Simulation summary

UPmCs2Se4 (P2/m, monoclinic) by r²SCAN+rVV10 → U spin moment magnitude (with SOC, without 4f moments) 2.53 Bohr magnetons, net non-4f spin moment including spin–orbit interaction 2.90 μB per formula unit
NaMnTiS3 (P-1) by DFT-r2SCAN → magnetic moment per atom 0.00 μB/atom
VMgBi2O6 (P21/c, monoclinic) by r²SCAN+U → local magnetic moment on V 0.81 Bohr magnetons
Dy2B4C (Immm, orthorhombic) by DFT-r2SCAN → nearest-neighbour B–C distance 1.49 Å, smallest boron–boron separation d_min 1.77 Å, nearest-neighbour Dy–C distance 2.41 Å